Calculations on a neutral Be atom on In's site in H-covered InP(001)-2×2 (one H on each dimer, 1.39 nm² cell) with r2SCAN+rVV10 (remark: this method missed its lab check; a carrier lies partly on the slab's underside; may include the trapping of the dopant's carrier) yield a segregation energy from the tenth atomic layer to the second atomic layer (negative if favourable) of 0.03 eV, a segregation energy from the tenth atomic layer to the fourth atomic layer (negative if favourable) of -0.38 eV, a segregation energy from the tenth atomic layer to the sixth atomic layer (negative if favourable) of -0.04 eV and a segregation energy from the tenth atomic layer to the eighth atomic layer (negative if favourable) of -0.09 eV.